formula  space group  theory  remark  result
LaP<sub>5</sub>  P2<sub>1</sub>/m  r²SCAN shifted to the HSE06 gap  -  calculated offset of the absorption onset above the band gap 0.93 eV; direct-transition absorption onset at α = 10 × 10⁴ cm⁻¹ 2.16 eV; α at 589 nm (direct transitions only) 8.5 per μm; η<sub>max</sub> of an ideal 0.5 μm thick solar cell (direct transitions only) 5.2 %
TlPuSe2  R-3m  r²SCAN+rVV10 shifted to the HSE06 gap  -  calculated offset of the absorption onset above the band gap 0.60 eV; direct-transition absorption onset at α = 10 × 10⁴ cm⁻¹ 2.70 eV; α at 589 nm (direct transitions only) 0.00 per μm; η<sub>max</sub> of an ideal 0.5 μm thick solar cell (direct transitions only) 9.0 %
Na<sub>4</sub>PoSe  P4/mmm  r²SCAN+rVV10 shifted to the HSE06 gap  -  calculated offset of the absorption onset above the band gap 0.10 eV; direct-transition absorption onset at α = 10 × 10⁴ cm⁻¹ 3.52 eV; α at 589 nm (direct transitions only) 0.00 per μm; η<sub>max</sub> of an ideal 0.5 μm thick solar cell (direct transitions only) 16.6 %
KCu<sub>2</sub>P  I4<sub>1</sub>/amd  r²SCAN shifted to the HSE06 gap  -  calculated offset of the absorption onset above the band gap 0.00 eV; direct-transition absorption onset at α = 10 × 10⁴ cm⁻¹ 1.85 eV; α at 589 nm (direct transitions only) 30 per μm; η<sub>max</sub> of an ideal 0.5 μm thick solar cell (direct transitions only) 32.8 %
Ra2BiAt  R-3m  r²SCAN shifted to the HSE06 gap+SOC  -  calculated offset of the absorption onset above the band gap 0.18 eV; direct-transition absorption onset at α = 10 × 10⁴ cm⁻¹ 1.62 eV; α at 589 nm (direct transitions only) 15 per μm; η<sub>max</sub> of an ideal 0.5 μm thick solar cell (direct transitions only) 20.0 %
Tl<sub>4</sub>Tb<sub>3</sub>ErS<sub>8</sub>  R-3m  r²SCAN+rVV10 shifted to the HSE06 gap  4f levels left out  calculated offset of the absorption onset above the band gap 1.19 eV; direct-transition absorption onset at α = 10 × 10⁴ cm⁻¹ 3.72 eV; α at 589 nm (direct transitions only) 0.00 per μm; η<sub>max</sub> of an ideal 0.5 μm thick solar cell (direct transitions only) 1.6 %
KAgUSe3  Cmcm  r²SCAN+rVV10 shifted to the HSE06 gap  -  calculated offset of the absorption onset above the band gap 0.36 eV; direct-transition absorption onset at α = 10 × 10⁴ cm⁻¹ 2.55 eV; α at 589 nm (direct transitions only) 0.12 per μm; η<sub>max</sub> of an ideal 0.5 μm thick solar cell (direct transitions only) 14.9 %
KSnAs  P6<sub>3</sub>mc  r²SCAN+rVV10 shifted to the HSE06 gap  -  calculated offset of the absorption onset above the band gap 0.38 eV; direct-transition absorption onset at α = 10 × 10⁴ cm⁻¹ 2.24 eV; α at 589 nm (direct transitions only) 8.3 per μm; η<sub>max</sub> of an ideal 0.5 μm thick solar cell (direct transitions only) 22.7 %
Hg<sub>2</sub>O(NO<sub>3</sub>)  P2<sub>1</sub>/c  r²SCAN+rVV10 shifted to the HSE06 gap  -  calculated offset of the absorption onset above the band gap 0.42 eV; direct-transition absorption onset at α = 10 × 10⁴ cm⁻¹ 3.26 eV; α at 589 nm (direct transitions only) 0.00 per μm; η<sub>max</sub> of an ideal 0.5 μm thick solar cell (direct transitions only) 4.2 %
ZrNbO<sub>4</sub>  Cmmm  r²SCAN shifted to the HSE06 gap  -  calculated offset of the absorption onset above the band gap 0.25 eV; direct-transition absorption onset at α = 10 × 10⁴ cm⁻¹ 1.59 eV; η<sub>max</sub> of an ideal 0.5 μm thick solar cell (direct transitions only) 24.6 %
CdS  R3m  r²SCAN+rVV10 shifted to the HSE06 gap  -  calculated offset of the absorption onset above the band gap 0.03 eV; direct-transition absorption onset at α = 10 × 10⁴ cm⁻¹ 3.48 eV; α at 589 nm (direct transitions only) 0.00 per μm; η<sub>max</sub> of an ideal 0.5 μm thick solar cell (direct transitions only) 17.7 %
Ag<sub>2</sub>MnF<sub>6</sub>  P4<sub>2</sub>/mnm  r²SCAN+U shifted to the HSE06 gap  -  calculated offset of the absorption onset above the band gap 0.20 eV; direct-transition absorption onset at α = 10 × 10⁴ cm⁻¹ 2.79 eV; α at 589 nm (direct transitions only) 0.00 per μm; η<sub>max</sub> of an ideal 0.5 μm thick solar cell (direct transitions only) 8.5 %
BaHgSbH  P3m1  r²SCAN+rVV10 shifted to the HSE06 gap  -  calculated offset of the absorption onset above the band gap 0.02 eV; direct-transition absorption onset at α = 10 × 10⁴ cm⁻¹ 1.39 eV; α at 589 nm (direct transitions only) 17 per μm; η<sub>max</sub> of an ideal 0.5 μm thick solar cell (direct transitions only) 16.0 %
FeSb<sub>3</sub>(PO<sub>4</sub>)<sub>4</sub>  Pm  r²SCAN+U shifted to the HSE06 gap  -  calculated offset of the absorption onset above the band gap 0.31 eV; direct-transition absorption onset at α = 10 × 10⁴ cm⁻¹ 3.69 eV; α at 589 nm (direct transitions only) 0.73 per μm; η<sub>max</sub> of an ideal 0.5 μm thick solar cell (direct transitions only) 14.4 %
Cs<sub>2</sub>TeBr<sub>2</sub>F<sub>4</sub>  I4/mmm  r²SCAN+rVV10 shifted to the HSE06 gap  -  calculated offset of the absorption onset above the band gap 0.00 eV; direct-transition absorption onset at α = 10 × 10⁴ cm⁻¹ 3.24 eV; α at 589 nm (direct transitions only) 0.00 per μm; η<sub>max</sub> of an ideal 0.5 μm thick solar cell (direct transitions only) 2.6 %
TlBi<sub>3</sub>O<sub>4</sub>Br<sub>2</sub>  Amm2  r²SCAN shifted to the HSE06 gap+SOC  -  calculated offset of the absorption onset above the band gap 0.57 eV; direct-transition absorption onset at α = 10 × 10⁴ cm⁻¹ 3.46 eV; α at 589 nm (direct transitions only) 0.00 per μm; η<sub>max</sub> of an ideal 0.5 μm thick solar cell (direct transitions only) 7.7 %
ordered Sn<sub>0.5</sub>Ge<sub>0.5</sub>I<sub>2</sub>  P2/m  r²SCAN+rVV10 shifted to the HSE06 gap  -  calculated offset of the absorption onset above the band gap 0.29 eV; direct-transition absorption onset at α = 10 × 10⁴ cm⁻¹ 2.98 eV; α at 589 nm (direct transitions only) 0.00 per μm; η<sub>max</sub> of an ideal 0.5 μm thick solar cell (direct transitions only) 10.1 %
La2MoO5  I4/m  r²SCAN+U shifted to the HSE06 gap  -  calculated offset of the absorption onset above the band gap 0.11 eV; direct-transition absorption onset at α = 10 × 10⁴ cm⁻¹ 1.78 eV; α at 589 nm (direct transitions only) 0.065 per μm; η<sub>max</sub> of an ideal 0.5 μm thick solar cell (direct transitions only) 16.7 %
AcMgGeI  R-3m  r²SCAN+rVV10 shifted to the HSE06 gap  -  calculated offset of the absorption onset above the band gap 0.17 eV; direct-transition absorption onset at α = 10 × 10⁴ cm⁻¹ 2.04 eV; α at 589 nm (direct transitions only) 14 per μm; η<sub>max</sub> of an ideal 0.5 μm thick solar cell (direct transitions only) 27.2 %
Cs<sub>2</sub>NpS<sub>2</sub>Cl<sub>2</sub>  I4/mmm  r²SCAN+rVV10 shifted to the HSE06 gap  -  calculated offset of the absorption onset above the band gap 0.00 eV; direct-transition absorption onset at α = 10 × 10⁴ cm⁻¹ 2.37 eV; α at 589 nm (direct transitions only) 5.7 per μm; η<sub>max</sub> of an ideal 0.5 μm thick solar cell (direct transitions only) 27.0 %
AgCrSnCl<sub>6</sub>  P312  r²SCAN+U+rVV10 shifted to the HSE06 gap  -  calculated offset of the absorption onset above the band gap 0.28 eV; direct-transition absorption onset at α = 10 × 10⁴ cm⁻¹ 2.69 eV; α at 589 nm (direct transitions only) 0.00 per μm; η<sub>max</sub> of an ideal 0.5 μm thick solar cell (direct transitions only) 13.2 %
PbCPH6Cl3  Pm  r²SCAN shifted to the HSE06 gap+SOC  -  calculated offset of the absorption onset above the band gap 0.11 eV; direct-transition absorption onset at α = 10 × 10⁴ cm⁻¹ 3.31 eV; α at 589 nm (direct transitions only) 1.1 per μm; η<sub>max</sub> of an ideal 0.5 μm thick solar cell (direct transitions only) 19.0 %
Ag<sub>3</sub>CuS<sub>2</sub>  I4<sub>1</sub>/amd  r²SCAN shifted to the HSE06 gap  -  calculated offset of the absorption onset above the band gap 0.59 eV; direct-transition absorption onset at α = 10 × 10⁴ cm⁻¹ 2.40 eV; α at 589 nm (direct transitions only) 5.9 per μm; η<sub>max</sub> of an ideal 0.5 μm thick solar cell (direct transitions only) 19.0 %
NaAg<sub>2</sub>SbCl<sub>8</sub>  P-1  r²SCAN+rVV10 shifted to the HSE06 gap  -  calculated offset of the absorption onset above the band gap 0.06 eV; direct-transition absorption onset at α = 10 × 10⁴ cm⁻¹ 1.73 eV; α at 589 nm (direct transitions only) 4.0 per μm; η<sub>max</sub> of an ideal 0.5 μm thick solar cell (direct transitions only) 29.5 %
CuRhSe<sub>2</sub>  R-3m  r²SCAN shifted to the HSE06 gap  -  calculated offset of the absorption onset above the band gap 0.90 eV; direct-transition absorption onset at α = 10 × 10⁴ cm⁻¹ 1.97 eV; α at 589 nm (direct transitions only) 17 per μm; η<sub>max</sub> of an ideal 0.5 μm thick solar cell (direct transitions only) 10.6 %
AsI  C2/m  r²SCAN+rVV10 shifted to the HSE06 gap  -  calculated offset of the absorption onset above the band gap 0.09 eV; direct-transition absorption onset at α = 10 × 10⁴ cm⁻¹ 2.02 eV; α at 589 nm (direct transitions only) 22 per μm; η<sub>max</sub> of an ideal 0.5 μm thick solar cell (direct transitions only) 29.2 %
MnVAsO<sub>6</sub>  P-31c  r²SCAN+U shifted to the HSE06 gap  -  calculated offset of the absorption onset above the band gap 0.35 eV; direct-transition absorption onset at α = 10 × 10⁴ cm⁻¹ 2.08 eV; α at 589 nm (direct transitions only) 12 per μm; η<sub>max</sub> of an ideal 0.5 μm thick solar cell (direct transitions only) 22.8 %
LuSe<sub>2</sub>Br<sub>2</sub>  P-1  r²SCAN+rVV10 shifted to the HSE06 gap  -  calculated offset of the absorption onset above the band gap 0.16 eV; direct-transition absorption onset at α = 10 × 10⁴ cm⁻¹ 2.17 eV; α at 589 nm (direct transitions only) 0.00 per μm; η<sub>max</sub> of an ideal 0.5 μm thick solar cell (direct transitions only) 13.9 %
AgMnF4·4H2O  P2_1/m  r²SCAN+U+rVV10 shifted to the HSE06 gap  -  calculated offset of the absorption onset above the band gap 1.10 eV; direct-transition absorption onset at α = 10 × 10⁴ cm⁻¹ 5.72 eV; α at 589 nm (direct transitions only) 0.25 per μm; η<sub>max</sub> of an ideal 0.5 μm thick solar cell (direct transitions only) 8.1 %
RaZnPH  P3m1  r²SCAN shifted to the HSE06 gap  -  calculated offset of the absorption onset above the band gap 0.18 eV; direct-transition absorption onset at α = 10 × 10⁴ cm⁻¹ 2.37 eV; α at 589 nm (direct transitions only) 0.00 per μm; η<sub>max</sub> of an ideal 0.5 μm thick solar cell (direct transitions only) 14.9 %
K<sub>4</sub>Dy<sub>3</sub>PuS<sub>8</sub>  R-3m  r²SCAN+rVV10 shifted to the HSE06 gap  4f levels left out  calculated offset of the absorption onset above the band gap 0.30 eV; direct-transition absorption onset at α = 10 × 10⁴ cm⁻¹ 4.27 eV; α at 589 nm (direct transitions only) 0.00 per μm; η<sub>max</sub> of an ideal 0.5 μm thick solar cell (direct transitions only) 9.0 %
Rb2TiI4F2  C2/m  r²SCAN+rVV10 shifted to the HSE06 gap  -  calculated offset of the absorption onset above the band gap 0.28 eV; direct-transition absorption onset at α = 10 × 10⁴ cm⁻¹ 2.18 eV; α at 589 nm (direct transitions only) 1.8 per μm; η<sub>max</sub> of an ideal 0.5 μm thick solar cell (direct transitions only) 19.3 %